Computed values

compound; symmetry; system; theory; remark; result
non-crystalline SiCN hydrogenated to 39 at.% H (cell formula Si36N22C28H54); -; one Kr atom; transition-state theory on rev-vdW-DF2 on r2SCAN+rVV10 geometries; "not checked against measurements; the glass is a bond-switching model; uncertain by an order of magnitude or more; a real film may be far more permeable"; "log10 P (P in mol m⁻¹ s⁻¹ Pa⁻¹, dilute gas, 25 °C, median of 5 cells) -31.5; log10 P (P in mol m⁻¹ s⁻¹ Pa⁻¹, dilute gas, 200 °C, median of 5 cells) -25.1; log10 P (P in mol m⁻¹ s⁻¹ Pa⁻¹, dilute gas, 400 °C, median of 5 cells) -21.9"
diamond cubic Si; Fd-3m, No. 227; complex of interstitial carbon and interstitial oxygen, charge +1, spin 1/2, about Cs symmetry, nucleus: Si with 4 Si at 2.32 to 2.36 Å, 3.42 Å from the atom with the most spin, mean of 2 alike; DD-PBE0 on HSE06 geometries; "sensitive to the k-mesh; rough, as it's sensitive to the k-mesh; the isotropic part lacks core polarization"; "isotropic hyperfine interaction with the ²⁹Si nucleus -23.1 MHz; ²⁹Si anisotropic hyperfine parameter b (with A∥ = a + 2b) -5.46 MHz"
substitutional C impurity at a lattice site 3.7 Å beneath the (100) surface of Rh; -; C shifts off the site during geometry optimization; r2SCAN+rVV10 on rescaled rev-vdW-DF2 geometries; the same calculation in rev-vdW-DF2 missed its lab check on pure metals; substitutional incorporation energy (C supplied by gaseous CH4 minus 2 H2, displaced Rh going to crystalline Rh) 3.77 eV
hydroxylated monoclinic HfO2(001), with 7.6 bridging OH per nm²; -; "gain peak (mostly the O-H stretch of hydrogen-bonded OH bonded to two Hf; the lower in wavenumber of 2 such) in the infrared difference spectrum (after less before, reacting groups only, field normal to the surface, 20 cm-1 line width) of the step O-H* + HfCl4 → O-HfCl3* + HCl, 1.1 nm² cell"; r2SCAN+rVV10; "not checked against measurements; the product may have lower forms"; IR intensity gain per cell, expressed as a single line of equal peak height 2.4 km/mol
copper adatom on a free-standing trigonal-prismatic (2H) MoTe2 monolayer; -; -; HSE06; "the same atoms are lower as another defect; such values missed their lab check"; "trap level Et − Ev (+1/0) 0.90 eV; trap depth Ec − Et (+1/0) 0.67 eV; (+1/0) charge transition level relative to the vacuum level -4.31 eV; trap level Et − Ev (0/−1) 1.43 eV; trap depth Ec − Et (0/−1) 0.14 eV; (0/-1) charge transition level relative to the vacuum level -3.79 eV"
aqueous [As(H2PO4)(OH)2]; -; "trigonal pyramidal, singlet, ligand bound by 1 phosphoryl O, protonated at phosphoryl O ×2; ligand, in any protonation state: phosphate"; ωB97M-V/SMD//B3LYP-D4 with no outer waters; -; "HOMO energy level (E_HOMO) -10.769 eV; lowest virtual orbital energy εL (possibly a diffuse state) 0.953 eV; solvation free energy (continuum model) -156.5 kJ/mol; μ 14.48 D"
gas-phase dissociative electron attachment e⁻ + NMe3 → CH2NMe2 + H⁻; -; parent molecule: trimethylamine; ωB97M-V//ωB97X-D3(BJ); not checked against measurements; thermochemical threshold at 0 K 3.10 eV
gas-phase dissociative electron attachment e⁻ + Si(nPr)(OMe) → Si(OMe)⁻ + nPr; -; -; PBE0-D3(BJ)//ωB97X-D3(BJ); not checked against measurements; thermochemical threshold at 0 K 2.29 eV
the reaction SiBrCl* → SiCl* + Br* on Si-terminated TiSi(210) (axes b < c < a); -; -; rev-vdW-DF2; -; "Si-Br separation at the saddle point for the dissociating bond 3.12 angstrom; rigid-slab imaginary frequency at the first-order saddle point, given as a positive number 75 cm^-1; Bader charge on the adsorbate in the transition state (net) -0.81 e; ΔE_ZPE‡ for the forward reaction -0.01 eV"
Zn-doped Pbcn HfO2 (9.38 cat.% Zn) with compensating O vacancies on 4.69% of O sites; -; fully relaxed, single Hf29Zn3O61 SQS; HSE06 on r2SCAN+rVV10 geometries; not checked against measurements; "highest occupied state relative to that of the ferroelectric Pca2_1 phase (anion alignment) -0.25 eV; CBO with respect to the polar Pca21 phase, aligned at the anions -0.27 eV"
α-cristobalite SiO2(101) surface with 4.9 single silanol groups per nm²; -; "N atom (in C7H13HfN2; bonded to 2 H and Hf; accepting an H bond from O) of the adsorbed product of the step O-Hf(C5H5)(NMe2)2* + NH3 → O-Hf(C5H5)(NH2)(NMe2)* + HNMe2 (earlier: HfCp(NMe2)3 binds at O-H and loses NMe2 as HNMe2), adsorbed at a surface density of 0.61 × 10¹⁴ per cm²"; r2SCAN ΔSCF on r2SCAN+rVV10 geometries; "not checked against measurements; the product may have lower forms"; "N 1s chemical shift referenced to the nitrogen atom bonded to 3 H in the free NH3 molecule -1.72 eV; ΔBE_initial(N 1s) vs. N bonded to 3 H in NH3(g) 0.64 eV; final-state contribution to the N 1s core-level shift relative to N bonded to 3 H in gas-phase NH3 -2.36 eV"
Si4O5N2 in the amorphous state; -; one H2O molecule, lowest-energy interstitial site of one cell, centre 2.3 Å from the nearest pristine host atom, shortest contact with the host H···O 1.82 Å; rev-vdW-DF2 on r2SCAN+rVV10 geometries; "not checked against measurements; a learned potential made the glass; for the intact gas, which may also react with the glass"; incorporation energy relative to the isolated gas species (negative if bound) -0.58 eV
hydroxylated bixbyite In2O3(111) with 3.4 bridging OH/nm²; -; "reaction O-ZnEt* + H2O → O-Zn(OH)* + C2H6 (co-reactant's ligand exchange; following O-H* + ZnEt2 → O-ZnEt* + C2H6; the grafted Zn is bonded to one O and one OH of the surface), lateral cell area of 1.78 nm²"; rev-vdW-DF2//r2SCAN+rVV10; not checked against measurements; "pre-reaction adsorption energy, negative when bound -0.92 eV; reaction energy from separated reactants to separated products -0.20 eV; energy change from the separated reactants to the separated products, at the energetically preferred site found -0.60 eV; pre-desorption reaction energy, from separated reactants to adsorbed products -0.50 eV; energy of desorption of the gaseous product 0.30 eV"
gas-phase fragmentation [BaH2]⁺ (rearranged structure) → [BaH]⁺ + H; -; -; ωB97M-V//ωB97X-D3(BJ); not checked against measurements; 0 K dissociation energy 1.87 eV
MgO; Fm-3m, No. 225; fluorine at the oxygen position, charge +1, atom: O with 6 Mg at 2.08 to 2.14 Å, 2.9 Å from the defect; HSE06 ΔSCF on r2SCAN geometries; such values missed their lab check; change in oxygen 1s binding energy from its perfect-crystal value 0.48 eV
one Co atom on free-standing monolayer 1T-SnS2 with one S vacancy in the upper face; -; -; r2SCAN+rVV10; this method missed its lab check; "depth of the deepest binding site below the free-atom energy (positive if bound) 4.88 eV; saddle-point energy for permeation relative to the free atom -2.59 eV; energy at the most stable site relative to bulk Co 0.02 eV; E_f of the penetration transition state (μ_Co = bulk Co) 2.30 eV; energy change from an adatom on the pristine sheet to the most stable site -0.90 eV; energy at the through-sheet saddle point with respect to an adatom on the defect-free sheet 1.38 eV"
amorphous mixed oxide of indium, gallium and zinc in the atomic proportions 2:1:1; -; "O atom (bonded to 2 In, 1 Ga and 1 Zn; 3.01 Å from the defect) at an O vacancy holding one H (charge -1; as H on metal; the missing O was bonded to 1 Ga and 2 Zn; nearest metals Zn at 1.6 Å, Ga at 1.6 Å, Zn at 2.2 Å, Zn at 2.6 Å and In at 3.3 Å)"; r²SCAN; "such values missed their lab check; a learned potential made the glass; the structure isn't a minimum in HSE06; it may ionize in a larger cell; metals trap two of the electrons, and in HSE06 such forms are almost never as stable as charge +1"; "oxygen-17 quadrupolar coupling C_Q 2.75 MHz; EFG asymmetry parameter η 0.60"
amorphous mixed oxide of indium, gallium and zinc in the atomic proportions 10:1:1; -; "O atom (bonded to 4 In; 2.99 Å from the defect) at an O vacancy (charge +2; the missing O was bonded to 3 In and 1 Zn; nearest metals Zn at 2.3 Å, In at 2.3 Å, In at 2.4 Å, In at 2.7 Å and Zn at 3.1 Å)"; LAK on r2SCAN geometries; "such values missed their lab check; a learned potential made the glass"; oxygen-17 quadrupolar coupling C_Q 2.83 MHz
H_i near the m-ZrO2(001)/a-SiO2 interface; -; 0.9 Å into the amorphous SiO2 from interface 1, bonded to 1 O at charge +1, bonded to 1 Si at charge -1, Fermi level at the VBM of monoclinic ZrO2, against H2 molecules; r²SCAN; "one site in one model; includes a wider rearrangement of the stack; not checked against measurements"; defect formation energy E_f for q = -1 3.84 eV
Ru(0001) + 1.0 F nm⁻² (terrace); -; etch step *RuF + *F → RuF2(g) (the Ru is an adatom, and takes F from the terrace), A = 1.01 nm² per surface cell; rev-vdW-DF2//r2SCAN+rVV10; not checked against measurements; reaction energy to the adsorbed products, before desorption 0.37 eV
borophosphosilicate glass (BPSG) with 3 B and 2 P atoms per 14 Si atoms (Si28B6P4O75 cell); -; one CO2 molecule; transition-state theory on PBE0-D3(BJ) on r2SCAN+rVV10 geometries; "not checked against measurements; the glass is a bond-switching model; uncertain by an order of magnitude or more; a real film may be far more permeable"; "log10 P (P in mol m⁻¹ s⁻¹ Pa⁻¹, dilute gas, 200 °C, median of 5 cells) -26.8; log10 P (P in mol m⁻¹ s⁻¹ Pa⁻¹, dilute gas, 400 °C, median of 5 cells) -23.5; log10 P (P in mol m⁻¹ s⁻¹ Pa⁻¹, dilute gas, 900 °C, median of 5 cells) -20.0"
hcp Ru(0001)/CsCl-type IrAl(110) interface; -; bottom-up layer order, 10:5 surface-cell ratio, up to 2.4% applied strain, close-packed rows parallel; GGA-PBEsol; "the same calculation in r2SCAN missed its lab check; an idealized interface"; work of adhesion between lower Ru and upper IrAl 4.42 J m-2
B2 TiBe; -; relaxed using the r2SCAN functional; r2SCAN + Boltzmann transport with a constant mean free path; this method missed its lab check; low-field ordinary Hall constant at 295 K (positive if hole-like) 14.4 ×10⁻¹⁰ m³/C
the reaction RuH2(PF3)3* → RuH(PF3)3* + H* on Al-terminated RuAl(100); -; -; RPBE//rev-vdW-DF2; -; intrinsic activation energy of the surface step, from the adsorbed reactant 0.25 eV